| formula | symmetry | case | method | remark | result |
|---|---|---|---|---|---|
| HgMg3Te4 | P-43m, No. 215 | at 6 GPa | r2SCAN | - | theoretical min. direct gap 1.753 eV |
| ZnCdBe2Te4 | I-4, No. 82 | - | HSE06 | - | theoretical min. direct gap 2.859 eV |
| Li2NaAs | Fm-3m, No. 225 | - | PBEsol | - | theoretical min. direct gap 1.599 eV |
| AgYCaSrSe4 | P2/m, No. 10 | - | PBE0 | - | theoretical min. direct gap 2.936 eV |
| Al4GaInN3P3 | Cm, No. 8 | +3% uniaxial strain along [100] | HSE06 | - | theoretical min. direct gap 0.947 eV; strain-induced change in total energy 7.464 meV per atom; uniaxial tensile stress (negative in compression) 5.096 GPa |
| HfSiO4 | I41/amd | +2% biaxial strain in the (100) plane | RS-DDH | - | theoretical min. direct gap 8.324 eV |
| InLaSe3 | Pnma, No. 62 | on the lattice of LaLuSe3 | HSE06 | - | theoretical min. direct gap 1.632 eV |
| HfMg6O8 | Fm-3m, No. 225 | - | HSE06 | - | theoretical min. direct gap 6.224 eV; harmonic average of the effective mass of holes over crystal directions 1.862 m₀; Voigt–Reuss–Hill shear modulus 97.37 GPa; Hill-averaged Young's modulus 236.3 GPa; elastic stiffness coefficient c11 227.7 GPa; elastic stiffness coefficient c12 92.32 GPa |
| tungsten dinitride | Fd-3m, No. 227 | - | DD-r2SCANH | - | theoretical min. direct gap 1.323 eV |
| MgZnCdBeSe4 | I-4 | - | evGW0@r2SCAN | - | theoretical min. direct gap 3.395 eV |
| KNaH2 | R3m, No. 160 | - | HSE06 | - | theoretical min. direct gap 4.365 eV |
| M'-LuTaO4 | P2/c | +2.4% biaxial strain in the (100) plane | HSE06 | - | theoretical min. direct gap 6.096 eV |
| MoTiSe4 | P-6m2 | - | HSE06 | doubtful: the gap is so narrow that the bands may be crossed or inverted | theoretical min. direct gap 1.344 eV |
| NbOClBr2 | C2, No. 5 | - | B1WC | - | theoretical min. direct gap 3.170 eV |
| Sc2Te2Se | Cc, No. 9 | +1.5% shear strain between [010] and [001] | GW (G₀W₀@HSE06) | - | theoretical min. direct gap 1.749 eV |
| calcium tellurate | P2/c, No. 13 | on the lattice of CaWO4 | GW (G₀W₀@HSE06) | - | theoretical min. direct gap 5.282 eV |